Calculated properties

We ran r2SCAN + T-matrix and Boltzmann transport on interstitial B in C (Fd-3m) (neutral, 1 unpaired electron, 1e20 defects/cm³) (remark: this method missed its lab check; leaves out scattering by the defect's spin or reorientation) and found that its average phonon-defect scattering rate at 4 THz due to force-constant changes only is 0.60 ns⁻¹, its average phonon-defect scattering rate at 6 THz due to force-constant changes only is 4.0 ns⁻¹, its average phonon-defect scattering rate at 8 THz due to force-constant changes only is 22 ns⁻¹, its average phonon-defect scattering rate at 12 THz due to force-constant changes only is 170 ns⁻¹, its average phonon-defect scattering rate at 16 THz due to force-constant changes only is 170 ns⁻¹ and its average phonon-defect scattering rate at 24 THz due to force-constant changes only is 130 ns⁻¹.
When a Ga dopant on an Al site in alpha-Al2O3 (R-3c, #167) (electrically neutral, 1x10^20 defects/cc) is calculated with r2SCAN + T-matrix and Boltzmann transport (remark: this method missed its lab check), the average phonon-defect scattering rate at 2 THz due to force-constant changes only is 0.012 ns⁻¹, the average phonon-defect scattering rate at 3 THz due to force-constant changes only is 0.071 ns⁻¹, the average phonon-defect scattering rate at 4 THz due to force-constant changes only is 0.26 ns⁻¹, the average phonon-defect scattering rate at 6 THz due to force-constant changes only is 2.1 ns⁻¹, the average phonon-defect scattering rate at 8 THz due to force-constant changes only is 9.6 ns⁻¹ and the average phonon-defect scattering rate at 12 THz due to force-constant changes only is 18 ns⁻¹.
When a Sb dopant on a Si site in 4H-SiC (4H phase, 1×10²⁰ cm⁻³ defects on Si h sites, charge state +1, without free-carrier scattering) is calculated with r2SCAN + T-matrix and Boltzmann transport (remark: this method missed its lab check on dopants that give free carriers; the defect's scattering is probably a little low), the average phonon-defect scattering rate at 2 THz due to force-constant changes only is 0.013 ns⁻¹, the average phonon-defect scattering rate at 3 THz due to force-constant changes only is 0.084 ns⁻¹, the average phonon-defect scattering rate at 4 THz due to force-constant changes only is 0.35 ns⁻¹, the average phonon-defect scattering rate at 6 THz due to force-constant changes only is 3.4 ns⁻¹, the average phonon-defect scattering rate at 8 THz due to force-constant changes only is 30 ns⁻¹ and the average phonon-defect scattering rate at 12 THz due to force-constant changes only is 19 ns⁻¹.
When a Mo dopant on a Ga site in zinc-blende GaAs (F-43m, #216) (defect conc. 1E20/cm3, q = +1, 2 unpaired e⁻, excl. free-carrier scattering) is calculated with HSE06 (partly with r2SCAN force constants) + T-matrix and Boltzmann transport (remark: the same calculation in r2SCAN missed its lab check on dopants that give free carriers; the defect's scattering is probably a little low; leaves out scattering by the defect's spin or reorientation; from a small supercell, whose images affect the defect strongly), the average phonon-defect scattering rate at 0.5 THz due to force-constant changes only is 0.019 ns⁻¹, the average phonon-defect scattering rate at 1 THz due to force-constant changes only is 0.38 ns⁻¹, the average phonon-defect scattering rate at 1.5 THz due to force-constant changes only is 2.7 ns⁻¹, the average phonon-defect scattering rate at 2 THz due to force-constant changes only is 17 ns⁻¹, the average phonon-defect scattering rate at 3 THz due to force-constant changes only is 28 ns⁻¹ and the average phonon-defect scattering rate at 4 THz due to force-constant changes only is 3.8 ns⁻¹.
We ran HSE06 (partly with r2SCAN force constants) + T-matrix and Boltzmann transport on an As interstitial defect in β-Si3N4 (charge state +2, 1 unpaired electron, free-carrier scattering neglected, defect concentration 1 × 10²⁰ cm⁻³) (remark: the same calculation in r2SCAN missed its lab check on dopants that give free carriers; the defect's scattering is probably a little low; leaves out scattering by the defect's spin or reorientation; this method makes the pure crystal's conductivity far too high; rough, as an atom is too loosely held to be harmonic) and found that its average phonon-defect scattering rate at 2 THz due to force-constant changes only is 0.39 ns⁻¹, its average phonon-defect scattering rate at 3 THz due to force-constant changes only is 3.2 ns⁻¹, its average phonon-defect scattering rate at 4 THz due to force-constant changes only is 6.1 ns⁻¹, its average phonon-defect scattering rate at 6 THz due to force-constant changes only is 81 ns⁻¹, its average phonon-defect scattering rate at 8 THz due to force-constant changes only is 140 ns⁻¹ and its average phonon-defect scattering rate at 12 THz due to force-constant changes only is 120 ns⁻¹.
When S on N's site in wurtzite AlN (P63mc) (charge +1, no free-carrier scattering, 1e20 defects/cm³) is calculated with r2SCAN + T-matrix and Boltzmann transport (remark: this method missed its lab check on dopants that give free carriers; the defect's scattering is probably a little low), the average phonon-defect scattering rate at 2 THz due to force-constant changes only is 0.12 ns⁻¹, the average phonon-defect scattering rate at 3 THz due to force-constant changes only is 0.78 ns⁻¹, the average phonon-defect scattering rate at 4 THz due to force-constant changes only is 3.5 ns⁻¹, the average phonon-defect scattering rate at 6 THz due to force-constant changes only is 89 ns⁻¹, the average phonon-defect scattering rate at 8 THz due to force-constant changes only is 89 ns⁻¹ and the average phonon-defect scattering rate at 12 THz due to force-constant changes only is 61 ns⁻¹.
When a F dopant on an O site in MgO (Fm-3m, #225) (defects of charge +1 at 1 × 10²⁰ cm⁻³, no scattering by free electrons or holes) is calculated with r2SCAN + T-matrix and Boltzmann transport (remark: this method missed its lab check on dopants that give free carriers; the defect's scattering is probably a little low), the average phonon-defect scattering rate at 2 THz due to force-constant changes only is 0.26 ns⁻¹, the average phonon-defect scattering rate at 3 THz due to force-constant changes only is 1.3 ns⁻¹, the average phonon-defect scattering rate at 4 THz due to force-constant changes only is 3.4 ns⁻¹, the average phonon-defect scattering rate at 6 THz due to force-constant changes only is 11 ns⁻¹, the average phonon-defect scattering rate at 8 THz due to force-constant changes only is 53 ns⁻¹ and the average phonon-defect scattering rate at 12 THz due to force-constant changes only is 94 ns⁻¹.
When Fe on Zn's site in ZnInGaO4 (R3m) (ordered model, charge +1, 5 unpaired electrons, no free-carrier scattering, 1e20 defects/cm³) is calculated with PBEsol (partly with r2SCAN force constants) + T-matrix and Boltzmann transport (remark: the same calculation in r2SCAN missed its lab check on dopants that give free carriers; the defect's scattering is probably a little low; leaves out scattering by the defect's spin or reorientation; the real, disordered material conducts heat much less well), the average phonon-defect scattering rate at 0.5 THz due to force-constant changes only is 0.0033 ns⁻¹, the average phonon-defect scattering rate at 1 THz due to force-constant changes only is 0.049 ns⁻¹, the average phonon-defect scattering rate at 1.5 THz due to force-constant changes only is 0.29 ns⁻¹, the average phonon-defect scattering rate at 2 THz due to force-constant changes only is 1.7 ns⁻¹, the average phonon-defect scattering rate at 3 THz due to force-constant changes only is 11 ns⁻¹ and the average phonon-defect scattering rate at 4 THz due to force-constant changes only is 14 ns⁻¹.
When Ga on Al's site in AlSb (F-43m) (neutral, 1e20 defects/cm³) is calculated with r2SCAN + T-matrix and Boltzmann transport (remark: this method missed its lab check), the average phonon-defect scattering rate at 0.5 THz due to force-constant changes only is 0.00037 ns⁻¹, the average phonon-defect scattering rate at 1 THz due to force-constant changes only is 0.011 ns⁻¹, the average phonon-defect scattering rate at 1.5 THz due to force-constant changes only is 0.14 ns⁻¹, the average phonon-defect scattering rate at 2 THz due to force-constant changes only is 1.2 ns⁻¹ and the average phonon-defect scattering rate at 3 THz due to force-constant changes only is 0.91 ns⁻¹.
When Si on Ge's site in rutile GeO2 (P42/mnm) (neutral, 1e20 defects/cm³) is calculated with PBEsol (partly with r2SCAN force constants) + T-matrix and Boltzmann transport (remark: the same calculation in r2SCAN missed its lab check), the average phonon-defect scattering rate at 1.5 THz due to force-constant changes only is 0.057 ns⁻¹, the average phonon-defect scattering rate at 2 THz due to force-constant changes only is 0.13 ns⁻¹, the average phonon-defect scattering rate at 3 THz due to force-constant changes only is 0.46 ns⁻¹, the average phonon-defect scattering rate at 4 THz due to force-constant changes only is 2.0 ns⁻¹, the average phonon-defect scattering rate at 6 THz due to force-constant changes only is 20 ns⁻¹ and the average phonon-defect scattering rate at 8 THz due to force-constant changes only is 15 ns⁻¹.
We ran HSE06 (partly with r2SCAN force constants) + T-matrix and Boltzmann transport on a substitutional Zn impurity in c-Si (defects of charge -2 at 1 × 10²⁰ cm⁻³, no scattering by free electrons or holes) (remark: the same calculation in r2SCAN missed its lab check on dopants that give free carriers) and found that its average phonon-defect scattering rate at 1 THz due to force-constant changes only is 0.046 ns⁻¹, its average phonon-defect scattering rate at 1.5 THz due to force-constant changes only is 0.24 ns⁻¹, its average phonon-defect scattering rate at 2 THz due to force-constant changes only is 0.86 ns⁻¹, its average phonon-defect scattering rate at 3 THz due to force-constant changes only is 12 ns⁻¹, its average phonon-defect scattering rate at 4 THz due to force-constant changes only is 110 ns⁻¹ and its average phonon-defect scattering rate at 6 THz due to force-constant changes only is 67 ns⁻¹.
We ran PBEsol (partly with r2SCAN force constants) + T-matrix and Boltzmann transport on a Bi dopant on a Ge site in zinc-blende Ge0.5Si0.5 (ordered structure, +1 charge state, defect concentration 1×10²⁰ cm⁻³, electron-phonon scattering neglected) (remark: the same calculation in r2SCAN missed its lab check on dopants that give free carriers; the real, disordered material conducts heat much less well) and found that its average phonon-defect scattering rate at 0.5 THz due to force-constant changes only is 0.0016 ns⁻¹, its average phonon-defect scattering rate at 1 THz due to force-constant changes only is 0.028 ns⁻¹, its average phonon-defect scattering rate at 1.5 THz due to force-constant changes only is 0.21 ns⁻¹, its average phonon-defect scattering rate at 2 THz due to force-constant changes only is 2.1 ns⁻¹, its average phonon-defect scattering rate at 3 THz due to force-constant changes only is 31 ns⁻¹ and its average phonon-defect scattering rate at 4 THz due to force-constant changes only is 18 ns⁻¹.
When a Mo dopant on a Ga site in wurtzite GaN (P63mc, #186) (defects of charge +3 at 1 × 10²⁰ cm⁻³, no scattering by free electrons or holes) is calculated with r2SCAN + T-matrix and Boltzmann transport (remark: this method missed its lab check on dopants that give free carriers; the defect's scattering is probably a little low), the average phonon-defect scattering rate at 1 THz due to force-constant changes only is 0.058 ns⁻¹, the average phonon-defect scattering rate at 1.5 THz due to force-constant changes only is 0.31 ns⁻¹, the average phonon-defect scattering rate at 2 THz due to force-constant changes only is 1.0 ns⁻¹, the average phonon-defect scattering rate at 3 THz due to force-constant changes only is 6.3 ns⁻¹, the average phonon-defect scattering rate at 4 THz due to force-constant changes only is 34 ns⁻¹ and the average phonon-defect scattering rate at 6 THz due to force-constant changes only is 87 ns⁻¹.
When a H interstitial defect in zinc-blende InP (F-43m, #216) (defects of charge +1 at 1 × 10²⁰ cm⁻³, no scattering by free electrons or holes) is calculated with r2SCAN + T-matrix and Boltzmann transport (remark: this method missed its lab check on dopants that give free carriers; the defect's scattering is probably a little low; rough, as an atom is too loosely held to be harmonic), the average phonon-defect scattering rate at 0.5 THz due to force-constant changes only is 0.23 ns⁻¹, the average phonon-defect scattering rate at 1 THz due to force-constant changes only is 13 ns⁻¹, the average phonon-defect scattering rate at 1.5 THz due to force-constant changes only is 80 ns⁻¹, the average phonon-defect scattering rate at 2 THz due to force-constant changes only is 44 ns⁻¹ and the average phonon-defect scattering rate at 3 THz due to force-constant changes only is 36 ns⁻¹.
When a substitutional Zn impurity in diamond-cubic Ge (Fd-3m, #227) (defects of charge -2 at 1 × 10²⁰ cm⁻³, no scattering by free electrons or holes) is calculated with r2SCAN + T-matrix and Boltzmann transport (remark: this method missed its lab check on dopants that give free carriers), the average phonon-defect scattering rate at 0.5 THz due to force-constant changes only is 0.023 ns⁻¹, the average phonon-defect scattering rate at 1 THz due to force-constant changes only is 0.41 ns⁻¹, the average phonon-defect scattering rate at 1.5 THz due to force-constant changes only is 3.1 ns⁻¹, the average phonon-defect scattering rate at 2 THz due to force-constant changes only is 41 ns⁻¹, the average phonon-defect scattering rate at 3 THz due to force-constant changes only is 34 ns⁻¹ and the average phonon-defect scattering rate at 4 THz due to force-constant changes only is 6.4 ns⁻¹.
We ran HSE06 (partly with r2SCAN force constants) + T-matrix and Boltzmann transport on an Y dopant on a Zn site in wurtzite ZnO (P63mc, #186) (defects of charge +1 at 1 × 10²⁰ cm⁻³, no scattering by free electrons or holes) (remark: the same calculation in r2SCAN missed its lab check on dopants that give free carriers; the defect's scattering is probably a little low) and found that its average phonon-defect scattering rate at 1.5 THz due to force-constant changes only is 22 ns⁻¹, its average phonon-defect scattering rate at 2 THz due to force-constant changes only is 66 ns⁻¹, its average phonon-defect scattering rate at 3 THz due to force-constant changes only is 38 ns⁻¹ and its average phonon-defect scattering rate at 4 THz due to force-constant changes only is 23 ns⁻¹.